According to PET-MAD-S 1.6 (machine-learned potential), ScNi2 (Fd-3m, no. 227) (remark: without LO-TO splitting) has a highest-frequency Γ mode without LO–TO splitting of 331 cm-1.